Computed values

Cu2Se3 (space group Cmcm, no. 63) (+2.4% (010) biaxial strain, out-of-plane dimension fixed) was studied in rev-vdW-DF2, where its density of states within about 0.2 eV of the Fermi level equals 0.509 states/eV per atom, its energy relative to the unstrained cell equals 4.393 meV/atom and its mean in-plane stress, positive in tension equals 1.879 GPa. B4Ni (space group R-3m, no. 166) ((0001)-plane biaxial strain: +0.8%) was studied in r²SCAN, where its density of states within about 0.2 eV of the Fermi level equals 0.163 states/eV per atom, its energy relative to the unstrained cell equals 1.257 meV/atom and its mean in-plane stress, positive in tension equals 3.335 GPa. Within LDA, AlRhRuTi (space group F-43m, no. 216) is found to have a density of states within about 0.2 eV of the Fermi level of 0.070 states/eV per atom. Within GGA-PBEsol, Cu5Ta3 (space group P4/mmm, no. 123) is found to have a density of states within about 0.2 eV of the Fermi level of 0.777 states/eV per atom. zinc-blende cobalt mononitride ((110)-plane biaxial strain: +1%) was studied in v2-sregTM, where its density of states within about 0.2 eV of the Fermi level equals 0.749 states/eV per atom and its mean Fermi velocity equals 4.771 10⁵ m/s. Within rVV10, MgPtSn (space group F-43m, no. 216) is found to have a density of states within about 0.2 eV of the Fermi level of 0.452 states/eV per atom, a mean Fermi velocity of 9.140 10⁵ m/s, a shear modulus (Hill average) of 28.28 GPa, a Young's modulus (Hill average) of 76.36 GPa, an elastic constant C11 of 120.3 GPa and an elastic constant C12 of 67.34 GPa. Within LDA, bcc Fe (space group Im-3m) (-2.4% uniaxial strain along [111]) is found to have a density of states within about 0.2 eV of the Fermi level of 0.984 states/eV per atom, a mean Fermi velocity of 4.271 10⁵ m/s, a spin polarisation near the Fermi level of 35.06 %, a largest spin moment on one atom of 1.999 μB, a magnetocrystalline anisotropy (positive for an easy axis) of -0.015 meV/atom and a magnetocrystalline anisotropy per volume (positive for an easy axis) of -0.229 MJ/m³. When unstrained Fe (bcc, Im-3m) is measured, the magnetic anisotropy constant is 0.048 MJ/m³ (300 K). When unstrained Fe (α, Im-3m) is measured, the ordered moment is 2.175 μB (for Fe, 300 K, spin moment). Within GGA-PBEsol, AlAg2Cu5 (space group C2/m) is found to have a density of states within about 0.2 eV of the Fermi level of 0.307 states/eV per atom. AgFe8 (space group I4/mmm, no. 139) (non-spin-polarized) was studied in GGA-PBEsol, where its density of states within about 0.2 eV of the Fermi level equals 1.483 states/eV per atom and its energy relative to the ferromagnetic start equals 91.40 meV per Fe atom. HfNb2P (space group Cmcm, no. 63) (under an applied pressure of 20 GPa) was studied in LDA (VWN), where its density of states within about 0.2 eV of the Fermi level equals 0.482 states/eV per atom. CGaTi3 (space group Pm-3m, no. 221) was studied in GGA-PBEsol, where its density of states within about 0.2 eV of the Fermi level equals 0.604 states/eV per atom. Within GGA-PBEsol, CuLaP (space group P63/mmc, no. 194) is found to have a density of states within about 0.2 eV of the Fermi level of 0.780 states/eV per atom, a shear modulus (Hill average) of 68.13 GPa, a Young's modulus (Hill average) of 168.6 GPa, an elastic constant C11 of 213.1 GPa, an elastic constant C12 of 67.58 GPa and an elastic constant C13 of 63.05 GPa.